{"formula": "rhombohedral NbTaLi2O6", "sg": "R-3, #148", "case": "+1% biaxial strain parallel to (0001)", "xc": "HSE06@PBE", "calculated VBM–CBM gap [eV]": 4.69}
{"formula": "orthorhombic dimagnesium silicate", "sg": "Pbam, #55", "case": "under an applied pressure of 7.5 GPa", "experiment": "Mg2SiO4 (forsterite, Pnma) at ambient pressure: band gap 8.8 eV", "xc": "HSE06@PBE", "calculated VBM–CBM gap [eV]": 6.93}
{"formula": "orthorhombic CuAgO4", "sg": "Amm2, #38", "case": "under an applied pressure of 7.5 GPa", "xc": "r2SCAN", "calculated VBM–CBM gap [eV]": 0.00}
{"formula": "trigonal GeIn3SbSe7", "sg": "P3m1, #156", "case": "constrained to the GeBi3SbSe7 lattice", "xc": "PBEsol", "remark": "doubtful: the gap is so narrow that the bands may be crossed or inverted", "calculated VBM–CBM gap [eV]": 0.05}